Simulation summary

4H-SiC, Cᵢ–S_C complex, on the hexagonal site of C, net spin 0 μB at charge 0 and 1 μB at charge -1 | r²SCAN + one-dimensional multiphonon theory with HSE06 coupling (remark: it has rearranged away from the named sites; such values missed their lab check badly, and real capture can be far faster) | direct MPE electron capture cross section at 300 K (initial charge 0) 2.9e-15 cm²